Calculations on layered hexagonal GaN co-doped with 25 cat% Zn and 25 cat% Hf, held flat (relaxed lattice parameters and positions (zero stress), one Ga<sub>24</sub>Zn<sub>12</sub>Hf<sub>12</sub>N<sub>48</sub> SQS, no configurational averaging) with HSE06 on r²SCAN+rVV10 geometries (remark: not checked against measurements) yield a VBM position with the wurtzite VBM as zero, anion-aligned of 0.40 eV and a conduction band minimum relative to that of the wurtzite phase, anion-aligned of 0.04 eV.
Calculations on an O atom (bonded to 2 In and 2 Zn; 3.03 Å from the defect) at interstitial H (charge +1; as a hydroxyl; nearest metals Ga at 2.4 Å, Zn at 2.5 Å, Zn at 2.6 Å, Zn at 2.8 Å and Ga at 2.9 Å) in amorphous phase of In-Ga-Zn-O with 1:1:2 cation stoichiometry with HSE06 on r²SCAN geometries (remark: such values missed their lab check; a learned potential made the glass) yield a ¹⁷O C_Q of -2.62 MHz.